{"compound": "cubic SrTiO3 (Pm-3m) with H on 1.23% of the O sites (6.2×10²⁰ cm⁻³)", "system": "periodic array of neutral dopants, at the undoped r2SCAN lattice, no spin-orbit coupling", "method": "LAK on r2SCAN geometries", "remark": "not checked against measurements", "theoretical energy gap of the pure host crystal [eV]": 2.488}
{"compound": "pre-reaction complex of the gas-phase ligand exchange MoF5 + SiH2Cl2 → MoHF4 + SiHCl2F", "system": "spin-1/2 state", "method": "PW6B95-D3(BJ)//ωB97X-D3(BJ)", "remark": "not checked against measurements", "ΔH(298 K) relative to separated reactants [kJ/mol]": -31.6}
{"compound": "amorphous 1:1:2 indium-gallium-zinc oxide", "system": "O atom (bonded to 1 Ga and 2 Zn at 1.82 to 1.89 Å) (the lower in coupling of 2 such), quenched sample no. 7, free of defects", "method": "r2SCAN meta-GGA", "remark": "such values missed their lab check; a learned potential made the glass", "¹⁷O C_Q [MHz]": 3.87, "asymmetry parameter η of the electric field gradient tensor": 0.63}
{"compound": "atomic layer deposition (thermal) of nickel on Ni(111) from Ni(tmeda)Cl2 and then SiH(CH3)3", "system": "doses: 10 Pa for 2 s then 100 Pa for 10 s, with 5 s purges, tmeda: tetramethylethylenediamine", "method": "a mean-field microkinetic model on rev-vdW-DF2 (worse than guessing on published processes)", "remark": "this model missed its lab check; the model has no sink for the precursor's carbon, so any that stays limits growth; some by-products' volatility is assumed; self-limited growth, with solid C favoured", "net Ni GPC at 400 °C [atoms/nm²]": 1.7}
{"compound": "Mn_4 on ML 1T-HfS2", "system": "without surface reaction", "method": "r2SCAN+rVV10", "remark": "this method missed its lab check; its magnetic state differs between methods; the flat form isn't level", "energy of the heaped or upright form relative to the flat-lying form [eV]": -0.09}
{"compound": "α-In2Se3-type monolayer Al2Se2Te (Se-Al-Se-Al-Te, bottom to top)", "system": "relaxed from a polar starting structure with the fourfold-coordinated metal at the bottom and the sixfold-coordinated one on top", "method": "HSE06 on r2SCAN+rVV10 geometries", "remark": "not checked against measurements", "perpendicular 2D polarization P_⊥ (positive from bottom to top) [pC/m]": -14.03, "ΔV (vacuum above minus vacuum below) [V]": -1.585}
{"compound": "Pca2₁ ZrO2 with 3.12% Be on cation sites, compensated by vacancies on 1.56% of O sites", "system": "(001) epitaxial film, biaxial strain of -2%, alloy modelled by one Zr31BeO63 SQS, spatially uniform switching via a tetragonal structure", "method": "HSE06 on r2SCAN+rVV10 geometries", "remark": "not checked against measurements; the path passes a structure below both polar states", "ferroelectric switching energy barrier [meV per formula unit]": 18.6}
{"compound": "reaction Zr(CH3O)(MeCp)2(CH3)(g) + 2/3 Si3H8(g) → ZrSi2(s) + MeCpH(g) + cyclo[C(CH2)CHCHCHCH](g) + 1/2 C2H4(g) + HCHO(g) + 11/3 H2(g)", "system": "MeCpH: 1-methylcyclopentadiene", "method": "optB88-vdW//rev-vdW-DF2", "remark": "this method missed its lab check, putting depositions too far uphill", "ΔE_elec of reaction [eV]": 4.46, "Δ_rG at 200 °C, p_i = 1 bar for every gas [eV]": 0.64, "Δ_rG at 300 °C, p_i = 1 bar for every gas [eV]": -0.04, "Δ_rG at 400 °C, p_i = 1 bar for every gas [eV]": -0.72}
{"compound": "Al_Ga with added H near the a-Al2O3/a-InGaZnO4 interface", "system": "depth in a-InGaZnO4 = 2.6 Å, relative to interface 2", "method": "r2SCAN meta-GGA", "remark": "one site in one model; not checked against measurements", "ΔE_pass relative to H2 molecules, E_F at mid-gap of a-InGaZnO4 (negative = exothermic) [eV]": -1.77}
{"compound": "RhH(CO)4* → Rh(CO)4* + H* on Rh(111) precovered with 9.9 H/nm²", "system": "A = 1.01 nm²", "method": "rev-vdW-DF2", "Rh-H bond length in the transition state (breaking bond) [angstrom]": 2.14, "ν‡ (magnitude of the imaginary frequency, fixed slab) [cm-1]": 432, "net charge on the adsorbate at the saddle point (Bader partitioning) [e]": -0.37, "zero-point energy correction to the forward activation energy [eV]": -0.04}
{"compound": "hydroxylated (-111) surface of monoclinic HfO2 (2.3 terminal OH/nm², 2.3 bridging OH/nm², 2.3 H2O/nm²)", "system": "C atom (in C4H12NSi; bonded to 3 H and C; one of 2 alike) of the adsorbed product of the step O-H* + SiH2(NEt2)2 → O-SiH2(NEt2)* + HNEt2, coverage = 0.76/nm2", "method": "HSE06 ΔSCF on r2SCAN+rVV10 geometries", "remark": "not checked against measurements; the product may have lower forms", "C 1s core-level shift (CLS) relative to C bonded to 3 H and C in gas-phase SiH2(NEt2)2 [eV]": -0.41}
{"compound": "reaction AlCpCl* → Al(Cp)* + Cl* on Al-terminated D023-ZrAl3(110)", "method": "harmonic transition-state theory on RPBE//rev-vdW-DF2", "200 °C forward rate constant, log10(k/s⁻¹)": 12.1, "300 °C forward rate constant, log10(k/s⁻¹)": 12.2, "400 °C forward rate constant, log10(k/s⁻¹)": 12.3, "log10 of the reverse rate coefficient in s⁻¹ per surface site at 300 °C, for unit coverages of the reacting species": 10.1}